Computed values

| crystal | symmetry | case | theory | calculated bandgap [eV] |
|---|---|---|---|---|
| CsNa2Bi | Pmmn | at 3 GPa | r²SCAN | 1.01 |